compound  space group  case  functional  result  measured
Cd1 In4 P4 Se1  R3m  shear strain of +1.2% between the [1-100] and [11-20] directions  HSE06  calculated minimum vertical band gap 1.184 eV; strain energy E_s 0.415 meV per atom; τ 0.419 GPa  -
S2 Sn1  Fd-3m  -  LDA  calculated minimum vertical band gap 1.020 eV  S2 Sn1 (CdI2 type (C6), P-3m1): smallest direct gap = 2.88 eV (direct transition, optical absorption)
Ga1 S1 Sb1 Se2  R3m  -  PBEsol+D3  calculated minimum vertical band gap 0.928 eV  -
Ca2SSe  P4/mmm  on the lattice of Sr2SSe  HSE06  calculated minimum vertical band gap 3.531 eV  -
Mg3 Se1 Te3 Zn1  R3m  -  r2SCAN  calculated minimum vertical band gap 2.057 eV  -
Ba2 S1 Te1  R-3m  -  HSE06  calculated minimum vertical band gap 2.744 eV  -
Be1 S2 Zn1  R3m  (0001)-plane biaxial strain: +0.8%  MS2  calculated minimum vertical band gap 3.768 eV  -
Al2PSb  Pmc21  +2.4% uniaxial strain along [001], other dimensions held  HISS  calculated minimum vertical band gap 1.754 eV  -